Compound	Symmetry	System	Functional	Remark	Result
monoclinic hafnium(IV) oxide	-	Pd$_\text{Hf}$, charge -3, spin 1/2, about C1 symmetry, nucleus: O with 3 Hf at 2.11 to 2.16 Å and 1 Pd at 2.26 Å, 2.26 Å from the atom with the most spin	PBEsol on HSE06 geometries	-	isotropic ¹⁷O HFCC -52.5 MHz; electron–nuclear dipolar coupling constant T for ¹⁷O (A∥ = A$_{iso}$ + 2T) -13.4 MHz; ¹⁷O C$_Q$ 1.34 MHz; local spin population from Voronoi analysis 0.084 electrons
theta-Al2O3	C2/m	N on O's site next to N on O's site, charge -1, spin 1/2, on the O site with 3 Al at a mean 1.79 Å and the O site with 3 Al at a mean 1.79 Å, about C2h symmetry, nucleus: O with 3 Al at 1.75 to 1.90 Å, 2.81 Å from the atom with the most spin, mean of 4 alike	HSE06 hybrid DFT	this charge is never the stable one	isotropic ¹⁷O HFCC -1.22 MHz; electron–nuclear dipolar coupling constant T for ¹⁷O (A∥ = A$_{iso}$ + 2T) -1.01 MHz; ¹⁷O C$_Q$ 2.96 MHz; η 0.17; local spin population from Voronoi analysis 0.005 electrons; spin-up minus spin-down p occupation in the atom's PAW sphere 0.004 electrons
monoclinic ZrO2	P21/c	C on O's site next to Ga on Zr's site, charge 0, spin 1/2, on the O site with 3 Zr at a mean 2.09 Å, about C1 symmetry, nucleus: O with 3 Zr at 2.10 to 2.19 Å, 2.77 Å from the atom with the most spin	DD-PBE0 on HSE06 geometries	this charge is never the stable one	isotropic ¹⁷O HFCC -12.6 MHz; electron–nuclear dipolar coupling constant T for ¹⁷O (A∥ = A$_{iso}$ + 2T) -5.62 MHz; ¹⁷O C$_Q$ 0.66 MHz; local spin population from Voronoi analysis 0.037 electrons
ordered Hf$_{0.5}$Zr$_{0.5}$O$_2$	Pc, #7	Ag$_\text{Hf}$, polar orthorhombic phase, Hf and Zr in alternate (001) planes, charge -2, spin 1/2, about C1 symmetry, nucleus: O with 1 Hf at 2.12 Å, 2 Zr at 2.14 to 2.21 Å and 1 Ag at 2.28 Å, 2.28 Å from the atom with the most spin	r2SCAN on HSE06 geometries	in a test radical the isotropic part was over 25% off the all-electron value	isotropic ¹⁷O HFCC -41.7 MHz; electron–nuclear dipolar coupling constant T for ¹⁷O (A∥ = A$_{iso}$ + 2T) -16.8 MHz